Simulation summary

According to WC, InScAl₂N₄ (space group P3m1) (external pressure of 3 GPa) has a calculated direct gap E_g,dir of 1.606 eV.

According to PBE0@PBE, HgGaS₂Cl (space group P2/m) (fixed CdGaS₂Cl cell) has a calculated direct gap E_g,dir of 1.798 eV.